We ran HSE06 on TmP5 (P21/m) (remark: 4f levels left out) and found that its theoretical least direct gap is 1.31 eV.
We ran r2SCAN+rVV10 on Cl₂OTc (C2/m) and found that its net moment is 0.00 μB/atom.
We ran r2SCAN on CuAuF5 (P-1) and found that its field gradient Vzz (Cu) is 23.0 ×10²¹ V/m², its field gradient's asymmetry (Cu) is 0.30, its quadrupole coupling size (Cu) is 122 MHz and its highest NQR line (Cu) is 62.1 MHz.
We ran r2SCAN on Ni₅Sr₂Zn₅ (Pmmm) and found that its absorption of a small sphere in water (400 to 700 nm) is 23 μm²/μm³ and its absorption of a small sphere in water (700 to 1350 nm) is 4.7 μm²/μm³.
We ran r2SCAN on In₂La₅Ni (Pbam) and found that its mean Bader charge (La) is 1.05 e, its mean Bader charge (Ni) is -1.76 e and its mean Bader charge (In) is -1.73 e.
When Ce₂LiN₃ (Immm) is calculated with r2SCAN shifted to the HSE06 gap, the refractive index at long wavelengths is 2.84, the electronic permittivity is 8.07, the refractive index at 589 nm is 3.20, the birefringence at long wavelengths is 0.093, the birefringence at 589 nm is 0.129 and the onset of direct absorption at 1 per μm is 2.50 eV.
We ran r2SCAN+rVV10 on La₄PtSTe₂ (P2/m) and found that its interband ε2 (3 eV) is 7.0 and its interband ε2 (5 eV) is 7.9.
We ran r2SCAN + SOC on LaRb₂Se₄Y (P2/m) and found that its valence split off energy is 0.35 eV, its valence spin splitting is 0.00 meV, its valence spin splitting coefficient α is 0.00 eV Å, its conduction spin splitting is 0.00 meV and its conduction spin splitting coefficient α is 0.00 eV Å.
When CoO₆PuZn (P3̄1c) is calculated with r2SCAN+U, the quadrupole coupling size (Co) is 27.8 MHz, the highest NQR line (Co) is 5.96 MHz, the field gradient Vzz (O) is -7.88 ×10²¹ V/m², the field gradient's asymmetry (O) is 0.32, the quadrupole coupling size (O) is 4.88 MHz and the highest NQR line (O) is 1.44 MHz.
When MnCoB2 (Amm2) is calculated with r2SCAN (remark: metallic, and in good metals electrons carry most of the heat), the bulk over shear modulus is 1.42, the longitudinal sound speed is 8.15 km/s, the transverse sound speed is 4.91 km/s, the mean sound speed is 5.43 km/s, the Debye temperature is 800 K and the minimum lattice thermal conductivity is 2.4 W/(m K).
We ran r2SCAN on Au₃C₆Cs₂N₆Na (P6₃/mmc) and found that its theoretical least direct gap with spin-orbit coupling is 2.23 eV.
When SbAsTe3 (Pnma) is calculated with r2SCAN+rVV10, the nearest neighbours (As–Te) is 2.79 Å and the nearest neighbours (Sb–Te) is 2.83 Å.